First-principles data

Formula, Symmetry, Functional, Result
ordered CaMg₀.₅Zn₁.₅Al₂, P4̄m2, r2SCAN, average QTAIM atomic volume of Ca 14.7 Å3; average QTAIM atomic volume of Mg 7.2 Å3; average QTAIM atomic volume of Zn 26.8 Å3; average QTAIM atomic volume of Al 21.2 Å3
PdYSr₂O₆, P2₁/c, r2SCAN, average QTAIM atomic volume of Sr 16.5 Å3; average QTAIM atomic volume of Y 11.7 Å3; average QTAIM atomic volume of Pd 10.2 Å3; average QTAIM atomic volume of O 13.6 Å3
C₁₀H₆Br₄Cl₂CoN₂, P4̄b2, r2SCAN+rVV10, average QTAIM atomic volume of Co 10.4 Å3; average QTAIM atomic volume of C 9.6 Å3; average QTAIM atomic volume of N 12.5 Å3; average QTAIM atomic volume of H 5.3 Å3; average QTAIM atomic volume of Br 32.1 Å3; average QTAIM atomic volume of Cl 27.5 Å3
FeMn₂Ge, P4/mmm, r2SCAN, average QTAIM atomic volume of Mn 11.7 Å3; average QTAIM atomic volume of Fe 12.6 Å3; average QTAIM atomic volume of Ge 16.6 Å3